Simulation summary

With r2SCAN+rVV10, we obtain for a neutral Ge self-interstitial in Ge (32-atom cell) a computed largest gap near E_F of 0.366 eV and a computed energy separation between the highest filled and lowest empty states of 0.000 eV. Calculations on a (110)-oriented TiSnS4 surface in Imma (7.6 Å film) with GGA-PBE yield a mean NN distance of 2.401 Å, a distance between the top and bottom atomic planes of the slab of 5.778 Å and a min. internuclear distance of 2.312 Å. With PBE+D3(BJ), we obtain for TaMoSe4 in Cm a cell length a of 12.55 Å, a lattice constant b of 3.359 Å, a lattice parameter c of 5.830 Å, a calculated density of 8.102 g/cm^3, a mean NN distance of 2.551 Å and a ∠(a, c) of the conventional cell of 98.76 deg. Experimentally, FeTe (P4/nmm) has an ordered moment of 2 μB (for Fe). Calculations on hexagonal FeTe in P6_3/mmc with GGA-PBEsol yield a N(E) within ~0.4 eV of E_F of 0.904 states/eV per atom, a spin polarization ratio near the Fermi energy of -20.47 % and a highest spin moment of any atom of 1.540 Bohr magnetons. With HSE06@PBE, we obtain for a (11-20)-oriented 2H-AuAlO2 surface in P6_3/mmc (7.3 Å film) an ionization energy of 5.27 eV. Calculations on ordered W0.5Mo0.5O2 in Cm with PBE+D3(BJ) yield a hole effective mass (harmonic mean over directions) of 0.475 mₑ. With revTPSS, we obtain for a (110)-oriented BN surface in F-43m (5.1 Å film) an ionization energy of 6.49 eV. Calculations on a two-dimensional (2D) nanosheet of PdTa2TeS2Se3 with GGA-PBE yield a mean NN distance of 2.513 Å, a thickness t measured between outermost atomic centres of 3.716 Å, a cell length a of 3.383 Å, a lattice constant b of 19.14 Å, a mean interatomic distance between sulfur and its 3 nearest neighbouring atoms of 2.458 Å and a mean interatomic distance between tellurium and its 3 nearest neighbouring atoms of 2.772 Å.